Simulation summary

According to r²SCAN+rVV10, trigonal BiPt₂Te₃ (No. 164) has a mean atomic volume of 25.4 Å^3/atom.

At the DFT (r2SCAN) level, tetragonal Ti₂WGa(001) (No. 123) shows a H₂O adsorption energy ΔE_ads in the molecular state from r2SCAN of -0.80 eV.

According to the study of a defect (r²SCAN, against HSE06's band edges), the Ni interstitial (Niᵢ) in orthorhombic ZrO₂ (No. 29) has a formation energy of the defect with the Fermi level at mid-gap, under growth conditions that favour it of 2.63 eV and an interstitial formation energy at mid-gap (elemental reference) of 2.63 eV.

At the r²SCAN+rVV10 level, tetragonal Sc₅Ga₃ (No. 140) (remark: the magnetic order is undecided) shows a net spin moment of 0.10 Bohr magnetons per atom.

At the DFT (r2SCAN) level, orthorhombic La₃Sn₄ (No. 63) shows a ρ_calc of 6.75 g/cc, a decomposition energy (negative if stable) of -1 meV per atom, a cohesive energy of the solid of 4.41 eV/atom and a total density of states (TDOS) at EF of 0.40 per eV per atom.

According to DFT (r2SCAN), monoclinic TiNb₅C₅(010) (No. 12) has a workfunction of 3.73 eV.

At the DFT (r2SCAN) level, trigonal Zn₁₇W₁₈MoN₃₆(011̄1) (No. 164) shows a surface energy γ of 1.84 J/m².

As measured, YVO4 (I41/amd) has an optical gap of 4.0 eV (approximate absorption edge). At the G0W0@r²SCAN level, tetragonal YVO₄ (No. 141) shows a bandgap calculated with G0W0 of 5.20 eV.